DFT results

r2SCAN predicts that Zn6Ag5 [Immm, #71] has a mean Bader charge (Ag) of -0.28 e and a mean Bader charge (Zn) of 0.24 e.

r2SCAN gives Pb3FeLa5 [P63/mcm, #193] a mean Bader charge (La) of 1.25 e, a mean Bader charge (Fe) of -1.03 e and a mean Bader charge (Pb) of -1.74 e.

r2SCAN gives PbCaO3 [Pnma, #62] a mean Bader charge (Ca) of 1.61 e, a mean Bader charge (Pb) of 2.12 e and a mean Bader charge (O) of -1.24 e.

r2SCAN gives TaHf3N2 [Cmcm, #63] a mean Bader charge (Hf) of 1.25 e, a mean Bader charge (Ta) of 0.20 e and a mean Bader charge (N) of -1.97 e.

r2SCAN gives MoLuO4Cl [P-1, #2] a mean Bader charge (Lu) of 2.28 e, a mean Bader charge (Mo) of 2.78 e, a mean Bader charge (O) of -1.08 e and a mean Bader charge (Cl) of -0.74 e.

r²SCAN+rVV10 predicts that Rb2BiCuBr6 [Fm-3m] has a mean Bader charge (Rb) of 0.88 e, a mean Bader charge (Bi) of 1.43 e, a mean Bader charge (Cu) of 0.66 e and a mean Bader charge (Br) of -0.64 e.

r2SCAN predicts that MgPtZn [P-6m2] has a mean Bader charge (Mg) of 1.62 e, a mean Bader charge (Pt) of -1.65 e and a mean Bader charge (Zn) of 0.03 e.

r2SCAN predicts that Al2Au4Ti3 [P-3m1, #164] has a mean Bader charge (Ti) of 1.27 e, a mean Bader charge (Au) of -1.59 e and a mean Bader charge (Al) of 1.29 e.